LAK ΔSCF on r²SCAN geometries gives an O atom (neighbours Ga at 1.87 Å (which has 4 O), Zn at 2.06 Å (5 O), In at 2.15 Å (4 O), Zn at 2.34 Å (3 O); 2.36 Å from the defect) at an O vacancy with one H 2.9 Å away (charge -1; as H on metal; the missing O was bonded to 2 In and 2 Ga; the metals nearest to the vacant site are Zn at 0.9 Å, In at 2.2 Å, In at 2.4 Å, Ga at 2.6 Å and Zn at 3.4 Å) in amorphous oxide with a metal composition of In:Ga:Zn = 2:3:1 (remark: not checked against measurements; a learned potential made the glass; metals trap two of the electrons, and in HSE06 such forms are almost never as stable as charge +1; without the cell's charged background, about 0.2 eV higher per unit of positive charge) a XPS chemical shift ΔEb of the O 1s level relative to its mean in the defect-free film of 0.05 eV.

r²SCAN ΔSCF on r²SCAN+rVV10 geometries gives a surface O atom (bonded to 2 La, and to Ta of the adsorbate; 0.1 Å above the adsorbate-free surface's top heavy atom) beside the adsorbed product of the step O-H* + Ta(NMe2)5 → O-Ta(NMe2)4* + HNMe2 on (0001) face of hexagonal-phase La₂O₃ after hydroxylation, with OH at an areal density of 10.0 nm⁻² (coverage 0.83 per nm²) (remark: its lab check passed, but had no case like this; one of several forms of this termination; the surface is metastable, as it has a lower form; the substrate's O line converged slowly; the product may have lower forms; a little less sure, as it converged slowly) an O 1s CLS relative to the substrate component of 0.76 eV and a ΔBE_final(O 1s) vs. substrate peak of 0.13 eV.

PBEsol ΔSCF on r²SCAN+rVV10 geometries predicts that an O atom (bonded to C) of intact adsorbed CO on bare (-111) surface of monoclinic HfO₂ (coverage 0.76 per nm²) (remark: not checked against measurements; less sure, as electrons probably drifted into a level that the hole pulls down) has an O 1s core-electron binding energy shift (ΔCEBE) relative to O bound to C in an isolated CO molecule of -2.13 eV.

PBEsol ΔSCF on r²SCAN+rVV10 geometries predicts that an O atom (bonded to C and Ru; O-C 1.27 Å, O-Ru 2.05 Å) of intact adsorbed Ru(acac)3 on clean (0001) surface of ruthenium (coverage 0.63 per nm²) (remark: not checked against measurements; partly dissociated, with a bond stretched by over 18%; a charge-transfer final state, so the main line may lie higher) has a XPS chemical shift of O 1s vs. O bonded to 2 H in H₂O(g) (adsorbate-free surface work function added) of -3.25 eV.

LAK ΔSCF on r²SCAN geometries predicts that an O atom (neighbours In at 2.08 Å (which has 5 O), In at 2.16 Å (6 O), In at 2.20 Å (4 O), In at 2.24 Å (5 O); 2.52 Å from the defect) at interstitial H (charge -1; as H on metal; nearest metals In at 1.9 Å, In at 2.0 Å, In at 2.9 Å, In at 3.3 Å and In at 3.4 Å) in amorphous In2O3 (remark: not checked against measurements; a learned potential made the glass; the structure isn't a minimum in HSE06; usually not the lowest form at this charge; without the cell's charged background, about 0.2 eV higher per unit of positive charge) has a XPS chemical shift ΔEb of the O 1s level relative to its mean in the defect-free film of 0.14 eV.

PBEsol ΔSCF on HSE06 geometries predicts that an O atom (bonded to 2 Si at 1.56 to 1.71 Å with an angle of 134°; 1.8 Å from the defect's centre; 5.9 Å into the amorphous SiO2 from the other interface) at an O vacancy (charge +2; 5.8 Å into the amorphous SiO2 from the interface) in a stack of o-Hf₀.₅Zr₀.₅O₂(100)/a-SiO₂ heterostructure (remark: atoms' shifts narrowly missed their lab check; one small model of the interface; the alloy is an ordered stand-in; a final state kept from drawing electrons into an empty level) has a change in the same atom's O 1s binding energy on introducing the defect of 2.62 eV, an O 1s ΔBE, initial-state part (with defect minus without, same atom) of 3.01 eV and a contribution of final-state screening to the oxygen 1s XPS shift compared with the same atom without the defect of -0.39 eV.

LAK ΔSCF on r²SCAN geometries predicts that an O atom (neighbours Zn at 1.95 Å (which has 4 O), Zn at 1.99 Å (3 O), In at 2.11 Å (5 O), In at 2.34 Å (6 O); 2.7 Å from the defect) at an O vacancy holding two H (charge 0; as two H on metals; the missing O was bonded to 1 In and 3 Zn; nearest metals Zn at 1.9 Å, Zn at 2.0 Å, In at 2.1 Å, Zn at 2.7 Å and Zn at 2.9 Å) in amorphous In-Zn oxide (In:Zn = 1:2) (remark: not checked against measurements; a learned potential made the glass) has a XPS chemical shift ΔEb of the O 1s level relative to its mean in the defect-free film of 0.64 eV.

LAK ΔSCF on r²SCAN geometries gives a hydroxyl's O at interstitial H (charge -1; with two electrons trapped on metals) in a-InGaO (In:Ga = 2:1) (remark: a learned potential made the glass; without the cell's charged background, about 0.2 eV higher per unit of positive charge; most sites may ionize in a larger cell; some sites aren't minima in HSE06; some sites include a lasting rearrangement of the glass; most sites are probably less stable than at charge +1) an O 1s core-level binding energy shift relative to the O average in the defect-free film, averaged over the 4 sites bonded to 1 In and 1 Ga of 1.42 eV.

HSE06 ΔSCF on r²SCAN geometries predicts that an O atom (neighbours Zn at 1.98 Å (which has 4 O), Zn at 1.98 Å (4 O), Zn at 2.01 Å (4 O), Zn at 2.03 Å (4 O); 2.69 Å from the defect) at an O vacancy (charge +2; the missing O was bonded to 1 Ga and 2 Zn; nearest metals Zn at 1.9 Å, Ga at 2.4 Å, Zn at 2.4 Å, Ga at 2.7 Å and Zn at 2.8 Å) in amorphous Ga-Zn oxide (Ga:Zn = 1:1) (remark: not checked against measurements; a learned potential made the glass; without the cell's charged background, about 0.2 eV higher per unit of positive charge) has a XPS chemical shift ΔEb of the O 1s level relative to its mean in the defect-free film of -0.21 eV.

HSE06 ΔSCF on r²SCAN+rVV10 geometries predicts that an O atom (in C2H7O3Sn; bonded to C and Sn) of the adsorbed product of the step O-Sn(OMe)3* + H2O → O-Sn(OH)(OMe)2* + MeOH (earlier: Sn(OMe)4 monomer binds at O-H and loses OMe as MeOH) on hydroxylated (0001) surface of wurtzite ZnO with 5.6 bridging OH groups per nm² (coverage 0.92 per nm²) (remark: not checked against measurements; the slab has an unscreened polarization field; the product may have lower forms) has a core-level O 1s binding-energy shift (relative to O bonded to C and Sn in gaseous Sn(OMe)4) of -3.16 eV.

r²SCAN ΔSCF predicts that an O atom (of a hydroxyl; neighbours Ga at 1.94 Å (which has 5 O), Ga at 1.95 Å (5 O); H at 0.969 Å; 0.97 Å from the defect) at interstitial H (charge +1; as a hydroxyl; nearest metals Ga at 2.5 Å, Ga at 2.6 Å, Ga at 2.6 Å, Ga at 3.1 Å and Ga at 3.2 Å) in amorphous In-Ga-Zn oxide (In:Ga:Zn = 1:4:1) (remark: a learned potential made the glass; without the cell's charged background, about 0.2 eV higher per unit of positive charge) has a XPS chemical shift ΔEb of the O 1s level relative to its mean in the defect-free film of 1.04 eV.

LAK ΔSCF on r²SCAN geometries gives an O atom (bonded to 2 W at 2.04 to 2.11 Å and 1 Hf at 2.05 Å; 3.6 Å from the defect's centre; 1.6 Å into the monoclinic HfO2(010) from the electrode's outer plane) at H on O's site (1.8 Å into the monoclinic HfO2(010) from the electrode's outer plane) in a stack of metal-insulator-metal stack (monoclinic HfO₂(010), W(110) electrodes, O excess of 5.6 atoms/nm²) (remark: atoms' shifts narrowly missed their lab check; one small model of the interface; includes a wider rearrangement of the stack; the shift's zero is unsure by a few tenths of an eV) an O 1s XPS chemical shift relative to the average binding energy 3–5.5 Å from the metal electrode in defect-free monoclinic HfO₂(010) of -0.82 eV.